When a Mg-for-Si substitution adjacent to a S-for-O substitution (Mg_Si–S_O) in alpha-quartz SiO2 (P3_221) (charge -2, atom: Mg with 3 O at 1.86 to 1.89 Å and 1 S at 2.37 Å, part of the defect) is calculated with DFT (r2SCAN), the Bader charge of Mg (ground state) is 1.65 e.
We ran DFT (r2SCAN) on a single interstitial Mg atom in a-Ta50Si20N30 (largest interstitial voids as initial sites, relaxed, arithmetic mean over sites) (remark: a learned potential made the glass) and found that its Bader charge of Mg (at rest) is 1.62 e, its Bader volume of Mg (at rest) is 5.0 Å³, its magnetic moment of Mg (at rest) is 0.0 μB and its distance from Mg to its nearest atom (at rest) is 2.09 Å.
When Mg (single atom) / free-standing 1L h-BN with divacancy (as adsorbed) is calculated with r2SCAN+rVV10, the Bader charge of Mg is 1.67 e, the Hirshfeld moment of Mg is 0.00 μB, the net spin moment is 0 μB, the shortest Mg-N distance is 1.89 Å and the shortest Mg-B distance is 2.43 Å.
We ran DFT (r2SCAN) on Mg on Ir's site at the intrinsic stacking fault on (111) in Ir (Fm-3m) and found that its Bader charge of Mg (on the site nearest the fault plane) is 1.64 e, its distance from Mg to its nearest atom (on the site nearest the fault plane) is 2.723 Å, its Bader charge of Mg (far from the fault) is 1.64 e, its distance from Mg to its nearest atom (far from the fault) is 2.722 Å and its relaxation volume (far from the fault) is 0.6 Å³.
We ran r2SCAN+rVV10 on a lone Mg atom on a free-standing graphene membrane with a divacancy, 4 of its perimeter carbon atoms being replaced by N (as adsorbed) and found that its Bader charge of Mg is 1.71 e, its Hirshfeld moment of Mg is 0.00 μB, its net spin moment is 0 μB and its shortest Mg-N distance is 1.95 Å.
We ran DFT (r2SCAN) on an interstitial Mg in OSG (SiCOH) (a quarter of bridging linkages CH2) (q = 0, average of the lowest-energy sites of the cells) (remark: the glass is a bond-switching model) and found that its Bader charge of Mg is 1.67 e and its net spin moment is 0 μB.
When Mg on Ga's site at the I1 stacking fault on (0001) in GaN (P63mc) (charge -1) is calculated with DFT (r2SCAN), the Bader charge of Mg (on the site nearest the fault plane) is 1.70 e, the distance from Mg to its nearest atom (on the site nearest the fault plane) is 2.033 Å, the Bader charge of Mg (far from the fault) is 1.70 e and the distance from Mg to its nearest atom (far from the fault) is 2.033 Å.
We ran DFT (r2SCAN) on Mg at an Cu site in a-Cu50Ta50 (average over sites) (remark: a learned potential made the glass) and found that its Bader charge of Mg is 1.53 e, its Bader volume of Mg is 5.2 Å³, its magnetic moment of Mg is 0.0 μB and its distance from Mg to its nearest atom is 2.48 Å.
When a single Mg atom inserted into an organosilicate glass network (SiCOH) with a 2:3 ratio of methyl groups to Si atoms (charge state q = +2, arithmetic mean over cells) is calculated with DFT (r2SCAN) (remark: the glass is a bond-switching model), the Bader charge of Mg (at the start of migration) is 1.78 e, the net spin moment (at the start of migration) is 0 μB, the distance from Mg to its nearest atom (at the start of migration) is 2.04 Å and the strain energy of the glass (at the start of migration) is 2.10 eV.
When single Mg atom on free-standing monolayer 1H-WSe2 with a V_WSe3 vacancy complex (one W and three neighbouring Se, cut from the upper face) (adsorbed from above) is calculated with r2SCAN+rVV10, the Bader charge of Mg is 1.58 e, the Hirshfeld moment of Mg is 0.00 μB, the net spin moment is 0 μB, the shortest Mg-Se distance is 2.51 Å and the shortest Mg-W distance is 2.89 Å.
We ran DFT (r2SCAN) on magnesium on a platinum site at a coherent twin boundary (CTB) on (111) in Pt (Fm-3m) and found that its Bader charge of Mg (on the site nearest the fault plane) is 1.66 e, its distance from Mg to its nearest atom (on the site nearest the fault plane) is 2.768 Å, its Bader charge of Mg (far from the fault) is 1.66 e, its distance from Mg to its nearest atom (far from the fault) is 2.757 Å and its relaxation volume (far from the fault) is -0.6 Å³.
When an extra Mg atom in amorphous TiN (relaxed from the largest voids, mean over sites) is calculated with DFT (r2SCAN) (remark: a learned potential made the glass), the Bader charge of Mg (at rest) is 1.67 e, the Bader volume of Mg (at rest) is 5.0 Å³, the magnetic moment of Mg (at rest) is 0.0 μB and the distance from Mg to its nearest atom (at rest) is 2.01 Å.
When an added Mg atom in a-SiN:H (H content 20 at.%) (charge state q = 0, arithmetic mean over cells) is calculated with DFT (r2SCAN) (remark: the glass is a bond-switching model), the Bader charge of Mg (at the transition state of migration) is 1.52 e, the net spin moment (at the transition state of migration) is 0 μB, the distance from Mg to its nearest atom (at the transition state of migration) is 1.88 Å and the strain energy of the glass (at the transition state of migration) is 5.32 eV.
When a single interstitial Mg atom in a-Al2O3 (charge state q = +2, arithmetic mean over cells) is calculated with DFT (r2SCAN) (remark: a learned potential made the glass), the Bader charge of Mg (at the transition state of migration) is 1.75 e, the net spin moment (at the transition state of migration) is 0 μB, the distance from Mg to its nearest atom (at the transition state of migration) is 1.87 Å and the strain energy of the glass (at the transition state of migration) is 4.17 eV.
When Mg on Ru's site at the coherent twin boundary on (10-11) in Ru (P63/mmc) is calculated with DFT (r2SCAN), the Bader charge of Mg (on the tighter site in the fault plane) is 1.58 e, the distance from Mg to its nearest atom (on the tighter site in the fault plane) is 2.582 Å, the Bader charge of Mg (far from the fault) is 1.60 e, the distance from Mg to its nearest atom (far from the fault) is 2.692 Å and the relaxation volume (far from the fault) is 2.5 Å³.
We ran DFT (r2SCAN) on Mg migration by the vacancy mechanism in WSi2 (I4/mmm) (on Si's site, paired with a vacancy of Si) and found that its Bader charge of Mg (at the transition state) is 1.58 e, its magnetic moment of Mg (at the transition state) is 0.0 μB, its relaxation volume (at the transition state) is 4.5 Å³, its shortest Mg-Si distance (at the transition state) is 2.57 Å and its shortest Mg-W distance (at the transition state) is 2.68 Å.
We ran DFT (r2SCAN) on Mg at an Ta site in a-Ta4N5 (average over sites) (remark: a learned potential made the glass) and found that its Bader charge of Mg is 1.71 e, its Bader volume of Mg is 5.0 Å³, its magnetic moment of Mg is 0.0 μB and its distance from Mg to its nearest atom is 2.06 Å.
When a single interstitial Mg atom in a-SiO2 (charge state q = +2, arithmetic mean over cells) is calculated with DFT (r2SCAN) (remark: a learned potential made the glass), the Bader charge of Mg (at the start of migration) is 1.78 e, the net spin moment (at the start of migration) is 0 μB, the distance from Mg to its nearest atom (at the start of migration) is 1.99 Å and the strain energy of the glass (at the start of migration) is 1.97 eV.
When Mg on W's site in WC (P-6m2) is calculated with DFT (r2SCAN), the Bader charge of Mg is 1.66 e, the magnetic moment of Mg is 0.0 μB, the relaxation volume is 1.5 Å³, the shortest Mg-C distance is 2.29 Å and the shortest Mg-W distance is 2.80 Å.
When a surface Mg atom (bonded to 5 O; level with the surface's top heavy atom; one of 16 alike) of clean MgO(100) is calculated with r2SCAN on r2SCAN+rVV10 geometries, the Bader charge of Mg (ground state) is 1.68 e and the Bader charge of Mg (with the core hole, counting its charge) is 2.25 e.
When Mg on Ru's site in RuAl (Pm-3m) is calculated with DFT (r2SCAN), the Bader charge of Mg is 1.57 e, the magnetic moment of Mg is 0.0 μB, the relaxation volume is 5.6 Å³, the shortest Mg-Al distance is 2.73 Å and the shortest Mg-Ru distance is 2.91 Å.
When Mg at an Ti site in a-Ti42C17N41 (average over sites) is calculated with DFT (r2SCAN) (remark: a learned potential made the glass), the Bader charge of Mg is 1.70 e, the Bader volume of Mg is 4.8 Å³, the magnetic moment of Mg is 0.0 μB and the distance from Mg to its nearest atom is 2.01 Å.
We ran DFT (r2SCAN) on Mg_i migration in TiC (Fm-3m) and found that its Bader charge of Mg (in the lowest state) is 1.23 e, its magnetic moment of Mg (in the lowest state) is 0.0 μB, its relaxation volume (in the lowest state) is 19.1 Å³, its shortest Mg-C distance (in the lowest state) is 2.12 Å and its shortest Mg-Ti distance (in the lowest state) is 2.34 Å.
When single Mg atom on freestanding pristine monolayer 1T-ZrS2 (as adsorbed) is calculated with r2SCAN+rVV10, the Bader charge of Mg is 1.68 e and the shortest Mg-S distance is 2.34 Å.
When an Mg atom dissolved interstitially in amorphous SiBCN with 8% H content (q = 0, average of the lowest-energy sites of the cells) is calculated with DFT (r2SCAN) (remark: the glass is a bond-switching model; the guest binds to a flaw of the glass in some cells), the Bader charge of Mg is 1.72 e and the net spin moment is 0 μB.
When Mg migration by the vacancy mechanism in TaSi2 (P6222) (on Si's site, paired with a vacancy of Si) is calculated with DFT (r2SCAN), the Bader charge of Mg (at the transition state) is 1.56 e, the magnetic moment of Mg (at the transition state) is 0.0 μB, the relaxation volume (at the transition state) is 7.2 Å³, the shortest Mg-Si distance (at the transition state) is 2.56 Å and the shortest Mg-Ta distance (at the transition state) is 2.67 Å.
We ran DFT (r2SCAN) on an extra Mg atom in densified amorphous SiO2 (charge 0, mean over cells' lowest sites) (remark: the glass is a bond-switching model) and found that its Bader charge of Mg is 1.70 e and its net spin moment is 0 μB.
We ran DFT (r2SCAN) on a single interstitial Mg atom in a-Zr2Al2O7 (charge state q = +2, arithmetic mean over cells) (remark: a learned potential made the glass) and found that its Bader charge of Mg (at the transition state of migration) is 1.74 e, its net spin moment (at the transition state of migration) is 0 μB, its distance from Mg to its nearest atom (at the transition state of migration) is 1.89 Å and its strain energy of the glass (at the transition state of migration) is 2.92 eV.
We ran DFT (r2SCAN) on a Mg-for-Ni substitution (Mg_Ni) in AlNi (Pm-3m) and found that its Bader charge of Mg is 1.56 e, its magnetic moment of Mg is 0.0 μB, its relaxation volume is 9.1 Å³, its shortest Mg-Al distance is 2.61 Å and its shortest Mg-Ni distance is 2.83 Å.
We ran DFT (r2SCAN) on an extra Mg atom in amorphous SiO2 with one OH group to six Si (charge +1, mean over cells' lowest sites) (remark: the glass is a bond-switching model) and found that its Bader charge of Mg is 1.13 e and its net spin moment is 1 μB.
When a single interstitial Mg atom in a-LaAlO3 (charge state q = +2, arithmetic mean over cells) is calculated with DFT (r2SCAN) (remark: a learned potential made the glass), the Bader charge of Mg (at the start of migration) is 1.75 e, the net spin moment (at the start of migration) is 0 μB, the distance from Mg to its nearest atom (at the start of migration) is 1.94 Å and the strain energy of the glass (at the start of migration) is 3.74 eV.
We ran DFT (r2SCAN) on an extra Mg atom in fluorosilicate glass (SiOF) with 7% F (charge +2, mean over cells' lowest sites) (remark: the glass is a bond-switching model) and found that its Bader charge of Mg is 1.80 e and its net spin moment is 0 μB.